{"formula": "Pb2SSe", "sg": "C2/m", "xc": "PBEsol", "shortest distance from Pb to another atom [Å]": 2.962}